DFT results

We ran r²SCAN on Hf4NiB (space group P4/mcc) and found that its density ρ is 12.88 g/cm3, its E_compound − E_competing phases is 109 meV atom⁻¹, its cohesive energy of the solid is 6.37 eV/atom and its density of states at the Fermi level is 0.71 per eV per atom.
We ran r²SCAN on ZnAu2GeS4 (space group I-4) and found that its cell volume per atom is 24 Å^3/atom.